Computed values

Task: estimate the LAK on r2SCAN geometries result for an O atom (neighbours Ga at 1.96 Å (which has 5 O), In at 2.16 Å (5 O), In at 2.19 Å (6 O), In at 2.21 Å (4 O); 2.52 Å from the defect) at an O vacancy holding one H (charge +1; as H on metal; the missing O was bonded to 3 Ga; nearest metals Ga at 1.6 Å, Ga at 2.1 Å, Ga at 2.7 Å, Ga at 2.8 Å and In at 3.3 Å) in melt-quenched amorphous InGaZnO4 (quench rate 3 K/ps) (remark: such values missed their lab check; a learned potential made the glass; includes a lasting rearrangement of the glass; the sign means little, as η is near 1).
Answer: nuclear quadrupole coupling constant C_Q of ¹⁷O 1.77 MHz and η (EFG) 0.94